DFT results

NaSi2N3 (Cmc21), +3.38% shear strain between [100] and [001] by DFT-LDA -> energy relative to the unstrained cell 3.427 meV/atom, shear stress 3.130 GPa
MnI$_2$, freestanding sheet by r2SCAN meta-GGA -> largest spin moment on one atom 4.491 μB
Zr6FeTe2 (P-62m) by DFT (PBE) -> density of states within about 0.2 eV of the Fermi level 0.830 states/eV per atom
tetragonal Al$_8$Mn$_4$Lu (I4/mmm, No. 139), at 2 GPa by MACE-MPA-0 (machine-learned potential) -> volume 14.5 Å³ per atom
rhombohedral TaLi$_7$Se$_6$ (R3, No. 146) by LAK (remark: doubtful) -> electron effective mass 0.72 electron masses
tetragonal Zr$_3$Hf$_2$O$_{10}$ (I4/mmm, No. 139), +0.75% biaxial strain in the (001) plane by SevenNet-l3i5 (machine-learned potential) -> volume 11.3 Å³ per atom
cubic TiO$_2$ (Fd$\bar{3}$m, No. 227) by DFT (PBEsol) (remark: without LO-TO splitting) -> highest zone-center phonon 990 cm⁻¹; vs expt.: TiO2 (rutile, P42/mnm): highest zone-centre phonon 826 cm⁻¹ (single crystal, B2g mode)
TaNb3O8 (Cmmm), +1.8% shear strain between [010] and [100] by r2SCAN meta-GGA -> density of states within about 0.4 eV of the Fermi level 0.343 states/eV per atom, energy relative to the unstrained cell 0.541 meV/atom, shear stress 0.764 GPa
vacancy-ordered double perovskite OsK$_2$Br$_6$, -1% uniaxial strain along [001] by RPBE -> density of states within about 0.2 eV of the Fermi level 0.528 states/eV per atom, spin polarisation near the Fermi level -98.70 %, largest spin moment on one atom 1.312 μB
MoReS3Se, sheet, +1.5% uniaxial strain along a shortest lattice vector, other dimensions held by r2SCAN meta-GGA -> density of states within about 0.2 eV of the Fermi level 0.494 states/eV per atom
B1 NbC by WC -> elastic constant C44 172.0 GPa, Poisson's ratio (Hill average) 0.229, longitudinal speed of sound in a polycrystal 8.796 km/s, transverse speed of sound in a polycrystal 5.218 km/s, elastic Debye temperature 770.0 K; vs expt.: C44 150 GPa (rock salt, single crystal), Poisson's ratio 0.21 (fcc), Debye temperature 742 K (from elastic constants, per gram-atom basis, average or preferred value)
delta-WN by rev-vdW-DF2 -> density of states within about 0.2 eV of the Fermi level 0.519 states/eV per atom, mean Fermi velocity 7.027 10⁵ m/s
ScSiGeNbO8 (I-4m2) by DFT-LDA -> theoretical smallest direct gap 3.522 eV
orthorhombic Al$_2$YLuO$_6$ (Pmma, No. 51), Pmma order with 67% unlike pairs by DFT (PBEsol) -> hole mass (harmonic mean over directions) 1.004 m_e, highest zone-centre vibration of the computed cell 755.3 cm⁻¹, energy relative to the Imm2 order 1.104 meV/atom
InGa2N2Sb (Imm2) by DFT (PBE) -> density of states within about 0.2 eV of the Fermi level 0.186 states/eV per atom
trigonal CuAuI$_2$ (P3m1, No. 156) by SCAN (remark: doubtful: it includes the strain energy of another functional's geometry) -> formation energy -0.11 eV per atom
orthorhombic Na$_3$SbAs$_2$I$_2$ (Fmm2, No. 42) by DFT (PBEsol) -> formation energy -0.44 eV per atom
trigonal TiZr$_3$Hf$_2$N$_6$ (P3m1, No. 156) by PET-OMAD-S (machine-learned potential) (remark: without LO-TO splitting) -> highest zone-center phonon 560 cm⁻¹
BaPbZr2O6 (P4/mmm) by DFT (PBEsol) (remark: doubtful) -> hole mass (harmonic mean over directions) 1.520 m_e
orthorhombic WMg (Cmmm, No. 65), -2% biaxial strain in the (010) plane by DFT (PBEsol) -> lowest optical phonon at the zone centre (negative if imaginary) 105.1 cm⁻¹
tetragonal Mn$_2$Na$_2$PAs (P4mm, No. 99), no spin by DFT (PBE) -> density of states within about 0.4 eV of the Fermi level 0.935 states/eV per atom
monoclinic Pd$_2$TaHfSi$_4$ (Pm, No. 6), +2% biaxial strain in the (100) plane, other dimensions held by PET-OMat-S (machine-learned potential) -> energy relative to the unstrained cell 10.86 meV/atom, mean in-plane stress, positive in tension 5.203 GPa
WS$_2$, freestanding sheet, +1.5% biaxial strain in its plane by DFT (PBEsol) -> mean distance to the nearest neighbour 2.409 Å, height between the outermost atoms 3.103 Å, shortest distance from W to its first shell of neighbours 2.409 Å, longest distance from W to its first shell of neighbours 2.409 Å
As$_2$Se$_3$, freestanding sheet by HSE06@PBE -> electron affinity 4.12 eV